Simulation summary

According to r2SCAN+rVV10, cubic AuBi2 [Pa-3] has a formation energy from the elements of 0.00 eV atom⁻¹.